Computed values

## Al2Cu3Ir (Cmmm)
DFT-LDA results
volume: 12.5 Å³ per atom

## ZnMg2N2 (I4/mmm)
PET-OMAD-S (machine-learned potential) results
volume: 11.8 Å³ per atom